Simulation summary

fluorinated m-HfO2(-111) with 18.3 F/nm², reaction Hf* + F* + HCOOH(g) → Hf(HCOO)* + HF(g) at a top Hf atom (originally bonded to 6 F; already out on the surface, 6.3 Å from its lattice site), in a rebuilt form of the surface, 1.31 nm² cell; RPBE//r²SCAN+rVV10 (remark: not checked against measurements; includes a rearrangement of the surface; the surface has many rebuilt forms, and lower ones may exist; the surface is metastable, as it has a lower form); reaction energy of the ligand's uptake 1.46 eV
GaF3(01-12), fivefold site, reaction Ga(C2H5)* + F* + C2H6(g) → Ga(C2H5)2* + HF(g) at a top Ga atom (originally bonded to 5 F), 2.01 nm² cell; ωB97M-V//r²SCAN+rVV10 (remark: not checked against measurements; a state may be metastable); reaction energy of the ligand's uptake 2.15 eV